Simulation summary

Calculations on an In atom (bonded to 5 O; to 4 O without the defect; 2.68 Å from the defect) at interstitial H (charge -1; as a hydroxyl; nearest metals In at 2.6 Å, Zn at 2.6 Å, Ga at 2.7 Å, In at 2.7 Å and In at 2.7 Å) in amorphous InGaZnO4 with r²SCAN (remark: not checked against measurements; a learned potential made the glass; metals trap two of the electrons, and in HSE06 such forms are almost never as stable as charge +1; without the cell's charged background, about 0.2 eV higher per unit of positive charge; with the core hole its sign may differ) yield an initial-state In 1s binding-energy shift (relative to its element's mean in the defect-free film) of 0.26 eV and an initial-state In 1s binding-energy shift (relative to the same atom without the defect) of -0.24 eV.

With LAK on r2SCAN geometries, we obtain for an In atom (bonded to 6 O; 3.76 Å from the defect) at an O vacancy holding one H (charge +1; as H on metal; the missing O was bonded to 4 In; nearest metals In at 1.9 Å, In at 2.2 Å, In at 2.3 Å, In at 2.5 Å and In at 3.7 Å) in amorphous In2O3 (remark: such values missed their lab check, which had only other elements; a learned potential made the glass) a quadrupole coupling C_Q of ¹¹⁵In of 148 MHz.

With PBEsol at r2SCAN's lattice, we obtain for the nitrogen-zirconium pair (N_i–Zr_Hf) in monoclinic hafnium oxide (C1-symmetric defect with net charge +3) (remark: the structure may be metastable in r2SCAN) a mean distance from N to 3 O neighbours (for the defect's N, 96-site cell, one k-point) of 1.423 Å.

Calculations on trichloro(cyclopentadienyl)hafnium adsorbed on a full inhibitor layer of butanethiol (bound by BuSH → C4H9S* + ½ H2; 5.7 per nm²), less one molecule per cell, on clean (0001) surface of ruthenium (10 Pa gas pressure, 1.57 nm² cell) with transition-state theory on r2SCAN+rVV10 (remark: not checked against measurements; with estimated vibrations) yield a log10 of the equilibrium fractional coverage by the intact molecule, ignoring reactions (250 °C) of -9.1.

With r2SCAN+rVV10, we obtain for AlMe adsorbed on α-cristobalite SiO2(101) with 4.9 single silanols per nm² (0.61 intact molecules per nm²) a deformation energy of the surface of 0.36 eV, a deformation energy of the adsorbate of 0.01 eV, an interaction energy of the deformed adsorbate and surface of -1.26 eV, a nonlocal dispersion term of the adsorption energy of -0.18 eV, a zero-point energy change on adsorption of 0.08 eV and a highest harmonic wavenumber of the adsorbate of 3060 cm-1.

Calculations on an O atom (bonded to 1 In, 1 Ga and 2 Zn; 2.98 Å from the defect) at interstitial H (charge -1; as H on metal; nearest metals Zn at 1.7 Å, In at 2.0 Å, In at 2.6 Å, Zn at 3.0 Å and Ga at 3.1 Å) in amorphous In-Ga-Zn oxide (In:Ga:Zn = 5:1:6) with LAK on r2SCAN geometries (remark: such values missed their lab check; a learned potential made the glass; usually not the lowest form at this charge) yield a quadrupole coupling C_Q of ¹⁷O of 3.55 MHz.

Calculations on the product complex of the gas-phase silylation Ir(EtCp)(cod) + SiH4 → Ir(SiH3)(cod) + EtCpH (singlet; EtCpH: 1-ethylcyclopentadiene, cod: 1,5-cyclooctadiene) with ωB97M-V//ωB97X-D3(BJ) (remark: not checked against measurements) yield an enthalpy at 298 K relative to the separated reactants of -12.5 kJ/mol.

Calculations on polar orthorhombic HfO2 (space group 29) with a cation-site Ti fraction of 12.5% (unstressed, disorder represented by a single Hf28Ti4O64 quasirandom cell) with r2SCAN+rVV10 (remark: not checked against measurements) yield a mean optical permittivity of 5.01.

With LDA, we obtain for wurtzite-structure GaN containing 12.5 at.% beryllium and 12.5 at.% titanium relative to total cations (fully relaxed, single Ga36Be6Ti6N48 SQS, single domain) (remark: not checked against measurements) a piezoelectric constant e33 of 1.21 C/m², a piezoelectric constant e31 of -0.45 C/m², a piezoelectric constant e15 of -0.22 C/m² and a piezoelectric constant e31,f of a clamped film of -0.87 C/m².

With LAK, we obtain for AlB2-type niobium diboride (space group P6/mmm) (remark: not checked against measurements) a Fermi surface area summed over both spins of 51.2 Å⁻², a mean Fermi velocity of 9.34 ×10⁵ m/s and a density of states at the Fermi level of 0.330 states/(eV atom).

Calculations on a C atom (bonded to H, C and N, and to Rh of the surface; one of 2 alike) of intact adsorbed pyrrole on pristine rhodium (111) substrate (at a coverage of 1.01/nm²) with r2SCAN+rVV10 yield a bond length C-H of 1.08 Å, a bond length C-C of 1.43 Å, a bond length C-N of 1.45 Å, a bond length C-Rh (to the surface) of 2.11 Å and a height above the adsorbate-free surface's top heavy atom of 2.1 Å.

Calculations on HI/anatase-TiO2(101), clean surface (0.86 intact molecules per nm²) with r2SCAN+rVV10 (remark: not checked against measurements; at best metastable, as a reacted form is lower in r2SCAN+rVV10) yield an adsorption energy (negative if bound) of -0.54 eV.

With r2SCAN+rVV10, we obtain for the etch step (*Si)2(*SiH)SiH + NF2(g) → (*Si)2(*SiH)Si• + NHF2(g) (NF2• taking H) on Si(100)-(2×1), with one H on each dimer atom (1.18 nm² cell) a change in the cell's outward dipole (at the transition state, from the surface before the step) of -0.13 e Å, a Hirshfeld charge of the reacting Si atom (at the transition state) of 0.04 e, a Hirshfeld charge of the reacting H atom (at the transition state) of -0.03 e, a Hirshfeld charge of the reacting N atom (at the transition state) of 0.10 e and a change in the cell's outward dipole (after the step, with any gaseous product gone, from the surface before the step) of -0.01 e Å.

Calculations on θ-CuAl2 symmetric tilt grain boundary (112)[1-10] with substitutional P on Cu sites (solute coverage 1.21 atoms/nm²) with GGA-PBEsol (remark: not checked against measurements; may include another fault beside the boundary; a lower structure may exist) yield a segregation energy from the same sort of site in bulk CuAl2 (negative if bound) (most stable site) of -0.06 eV.

Calculations on the gas-phase dissociation Sb(vinyl)3⁺ (rearranged) → Sb(vinyl)2 + C2H3⁺ with ωB97M-V//ωB97X-D3(BJ) (remark: not checked against measurements) yield a dissociation energy at 0 K of 4.50 eV.

With optB88-vdW//r2SCAN+rVV10, we obtain for the reaction [O]* + Ru(tmm)(CO)3 → [O]Ru(tmm)(CO)2* + CO (Ru(tmm)(CO)3 = tricarbonyl(trimethylenemethane)ruthenium) at a full inhibitor layer of acetic acid (bound by AcOH → C2H3O* + O* + ½ H2; 3.9 per nm²), less one molecule per cell, on clean (110) surface of molybdenum (slab cell with a surface area of 1.54 nm²) (remark: not checked against measurements) a reaction energy (from the separated reactants to the adsorbed products) of -0.94 eV and a reaction energy (from the separated reactants to the separated products) of 0.58 eV.